rev-vdW-DF2 predicts that HI on the (0001) face of ruthenium precovered by N,N′-dimethylacetamidinate at 3.1 per nm² (1.59 nm² cell, Me-amd: N,N'-dimethylacetamidinate) has a I-H bond length within the adsorbate of 1.64 Å.